## 4H-silicon carbide (#186), $\mathrm{Ag_{Si}}$ center, hexagonal Si position in the 4H lattice, charge q = -1, 2 unpaired e⁻
HSE06 results
remark: rough, as its electronic state depends on the k-points
distance between Ag and its nearest C neighbour: 2.12 Å
distance from Ag to each of its 2nd to 4th closest C neighbours: 2.13 Å